Task: estimate the r2SCAN on HSE06 geometries result for the Pt interstitial in Si (charge +1, spin 1/2, about C2h symmetry, nucleus: Si with 4 Si at 2.35 to 2.37 Å, 3.75 Å from the atom with the most spin, mean of 4 alike) (remark: probably depends on the cell's size).
Answer: net spin on the atom (in its Voronoi cell) 0.011 electrons